- tetragonal CrSeF in I4₁md, no. 109: PBE enthalpy of formation -1.34 eV/atom
- ZnNiF6 in R-3: r²SCAN enthalpy of formation -2.05 eV/atom
- rhombohedral Co₃NbO₆ in R3, no. 146: r2SCAN+U enthalpy of formation -1.83 eV/atom
- NaLu2NbO6 in P21: HSE06 enthalpy of formation -3.13 eV/atom
- monoclinic Rb₄Si₂Se₃S₃ in Cm, no. 8: r2SCAN+rVV10 enthalpy of formation -1.24 eV/atom
- tetragonal CsKAuSn in I4̄2m, no. 121: r²SCAN enthalpy of formation -0.30 eV/atom
- rhombohedral Mn₃Al₈O₁₈ in R3̄, no. 148: r2SCAN+U enthalpy of formation -2.87 eV/atom
- KBaPt2As2 in P-6m2: r²SCAN enthalpy of formation -0.81 eV/atom
- trigonal CsBi₂ClF₆ in P3̄m1, no. 164: r2SCAN+rVV10 enthalpy of formation -2.56 eV/atom
- rhombohedral K₂Ni(CO₃)₂ in R3̄m, no. 166: r2SCAN+rVV10 enthalpy of formation -1.70 eV/atom
- rhombohedral Sr₂Hg₂FeO₅ in R3̄m, no. 166: r2SCAN+U enthalpy of formation -1.84 eV/atom
- triclinic AgMoF₆ in P1̄, no. 2: r2SCAN+U enthalpy of formation -2.31 eV/atom